Simulation summary

Compound & Space group & System & Functional & Remark & Result & observed \\
\hline
HfS$_{2}$Se$_{2}$Sn & P3m1 & - & PBE+D3(BJ) & - & harmonic average of the effective mass of holes over crystal directions 0.350 m0 & - \\
In2Al3As5 & R3m & +3% biaxial strain in the (0001) plane & LAK & - & harmonic average of the effective mass of holes over crystal directions 0.207 m0; strain energy E$_{s}$ 19.78 meV/atom; average in-plane stress (tensile positive) 3.890 GPa & - \\
O$_{2}$PbSn & - & 2D sheet, uniaxially strained in-plane by +0.5%, normal to a shortest lattice vector & PBE & doubtful & harmonic average of the effective mass of holes over crystal directions 3.871 m0 & - \\
BiCl$_{3}$ & P6$_{3}$/m & - & r2SCAN & doubtful: the result may have an error that comes from the set-up or the analysis & harmonic average of the effective mass of holes over crystal directions 1.883 m0 & - \\
Cu$_{2}$GaO$_{4}$Sc & P$\bar{3}$m1 & (0001) biaxial strain, ε = +3% & PBEsol+U & - & harmonic average of the effective mass of holes over crystal directions 3.342 m0 & - \\
ordered SrZr$_{0.5}$Hf$_{0.5}$O$_{3}$ & I4/m & - & PBEsol & doubtful & harmonic average of the effective mass of holes over crystal directions 2.468 m0 & - \\
Hf$_{2}$S$_{6}$Ti & P$\bar{3}$m1 & - & PBE+D3(BJ) & doubtful: the gap is so narrow that the bands may be inverted & harmonic average of the effective mass of holes over crystal directions 0.579 m0 & - \\
cubic AlLaO$_{3}$ & - & (111) biaxial strain, ε = -1% & PBEsol & doubtful & harmonic average of the effective mass of holes over crystal directions 0.898 m0 & - \\
MgO$_{2}$Sn & P4mm & keeping the CdSnO$_{2}$ lattice & LDA & - & harmonic average of the effective mass of holes over crystal directions 1.098 m0 & - \\
Ga$_{2}$InP$_{3}$ & Cm & uniaxial strain ∥ [100]: +2.25% & PBEsol & - & harmonic average of the effective mass of holes over crystal directions 0.224 m0; strain energy E$_{s}$ 3.682 meV/atom; uniaxial tensile stress (negative in compression) 2.482 GPa & - \\
RbSrLaTeO6 & F-43m & - & PBE & doubtful & harmonic average of the effective mass of holes over crystal directions 2.011 m0 & - \\
Al$_{2}$GaN$_{3}$ & P6$_{3}$mc & sheared by +3.6% between the [1$\bar{1}$00] and [0001] axes & GLLB-SC & - & harmonic average of the effective mass of holes over crystal directions 0.859 m0 & - \\
ordered CuIn$_{0.5}$Ga$_{0.5}$O$_{2}$ & P2/m & uniaxial strain ∥ [100]: -3% & revPBE+D3(BJ) & doubtful: the gap is so narrow that the bands may be inverted & harmonic average of the effective mass of holes over crystal directions 1.134 m0 & - \\
ordered TlGaSe$_{0.5}$Te$_{1.5}$ & Fmm2 & - & PBEsol & doubtful: the gap is so narrow that the bands may be inverted & harmonic average of the effective mass of holes over crystal directions 0.358 m0 & - \\
rhombohedral BaTiO3 & R3m & -0.8% uniaxial strain along [0001] & PBE & doubtful & harmonic average of the effective mass of holes over crystal directions 1.488 m0 & - \\
BaSrZr2O6 & Cmcm & -1.6% biaxial strain in the (001) plane & PBE & doubtful & harmonic average of the effective mass of holes over crystal directions 2.032 m0 & - \\
Y2GaAlO6 & Cm & - & PBE & doubtful & harmonic average of the effective mass of holes over crystal directions 1.942 m0 & - \\
CaO$_{2}$Pb & Pmma & - & r2SCAN & - & harmonic average of the effective mass of holes over crystal directions 0.393 m0 & - \\
As$_{2}$LuPZn$_{3}$ & P$\bar{6}$m2 & - & LDA & doubtful & harmonic average of the effective mass of holes over crystal directions 0.132 m0 & - \\
zinc blende AgBr & - & biaxially strained by +1.5% in the (001) plane, cell otherwise fixed & LDA & - & harmonic average of the effective mass of holes over crystal directions 0.516 m0 & unstrained AgBr (Fm-3m): hole mass = 1.71 m_e (single crystal, polaron mass; one of two values from band anisotropy, cyclotron resonance) \\
GaAlAsP & Cm & +1.5% uniaxial strain along [100] & LDA & - & harmonic average of the effective mass of holes over crystal directions 0.212 m0 & - \\
BeSeTeZn & P3m1 & - & r2SCAN & - & harmonic average of the effective mass of holes over crystal directions 0.355 m0; shear modulus (VRH average) 35.37 GPa; Young's modulus E in the Hill approximation 89.08 GPa; single-crystal elastic constant C11 111.1 GPa; single-crystal elastic constant C12 39.89 GPa & - \\
ordered Sn$_{0.25}$Ge$_{0.75}$S$_{0.25}$Se$_{0.75}$ & Pm & uniaxial strain ∥ [001]: +1.5% & rev-vdW-DF2 & - & harmonic average of the effective mass of holes over crystal directions 0.292 m0; strain energy E$_{s}$ 0.787 meV/atom; uniaxial tensile stress (negative in compression) 0.718 GPa & - \\
MoS$_{3}$ & - & 2D sheet & GLLB-SC & - & harmonic average of the effective mass of holes over crystal directions 1.360 m0 & - \\